| Compound | Space group | Method | Result |
|---|---|---|---|
| YMgZn | P-62m | r²SCAN | shear modulus G 27.8 GPa; elastic modulus 72 GPa |
| EuCrReB6 | #44 | GGA-PBE | theoretical energy band gap 0.00 eV |
| Cs2NbPb2Sn3 | #63 | PBEsol, quasi-harmonic to first order | direction-averaged linear CTE at 300 K from PBEsol 21.5 ppm/°C; PBEsol Grüneisen parameter γ at 300 K 0.64 |
| Na3Fe4Ge4 | #217 | a learned potential, on a structure that the potential relaxed and DFT didn't | V_MLIP (MLIP-relaxed geometry, not DFT-relaxed) 18.31 Å³ per atom; MLIP formation energy (MLIP-relaxed structure, no DFT relaxation) 0.010 eV atom⁻¹; MLIP energy above competing phases (MLIP-relaxed structure, no DFT relaxation) 134 meV per atom |